1. Sr2Ag2In in P4/mbm: r2SCAN meta-GGA states at the Fermi level per eV per atom of its element (Sr 4d) 0.55, states at the Fermi level per eV per atom of its element (Ag 4d) 0.033, states at the Fermi level per eV per atom of its element (In 5s) 0.035, states at the Fermi level per eV per atom of its element (In 5p) 0.99